HISS run on BaCaIrZn6 (P3m1) finished: electronic DOS in a window of about ±0.2 eV centered on the Fermi energy = 0.358 states/eV per atom
MACE-MPA-0 (machine-learned potential) run on Hf7TiC2N2 (Pmm2) finished: volume = 15.6 Å³/atom
LDA run on ordered Cu2Cd0.5Hg0.5Br4 (Amm2) finished: harmonic mean of the directional hole effective masses = 0.526 m_e
EAM (force field) run on NiAgAl2 (Fm-3m) finished: wavenumber of the lowest-lying optical phonon at the Brillouin zone centre (negative if imaginary) = 114.6 cm⁻¹